crystal  symmetry  system  functional  calculated band gap [eV]  observed
trigonal InWO₄  P3̄m1, #164  -2% biaxial strain parallel to (101̄0)  r2SCANh  4.79  -
hexagonal AgCuBi₂O₄  P6̄m2, #187  -  GW (G0W0@PBE)  0.90  -
triclinic AuBaF₅  P1̄, #2  -  MVS  2.27  -
rhombohedral Ga₃InSe₄  R3m, #160  lattice parameters set to InGa₃S₄ values  r2SCAN+D3(BJ)  1.24  -
cubic AlMn  Pm3̄m, #221  +0.5% biaxial strain parallel to (110)  DFT (r2SCAN)  0.00  -
orthorhombic Mo₅AlTi  Fmm2, #42  1.5 GPa  hybrid DFT (HSE06)  0.00  -
hexagonal Hf₂Si  P6̄2m, #189  -  DFT (LDA)  0.00  -
monoclinic Ir₂P₅O₁₂  C2/m, #12  -  DFT-PBEsol  0.00  -
tetragonal MnGdSi  P4/nmm, #129  +0.5% biaxial strain parallel to (100)  DFT-PBEsol  0.00  -
orthorhombic Al₃GaP₄  Pmm2, #25  +0.75% biaxial strain parallel to (100)  hybrid DFT (HSE06)  2.25  -
zircon-type HfSiO₄  -  (001) plane strained biaxially by +1%, remaining dimensions unchanged  DFT (r2SCAN)  5.89  unstrained HfSiO4 (amorphous): band gap 6.0 eV
Ca2CdSbBi  Cmc21  -  revM06  1.92  -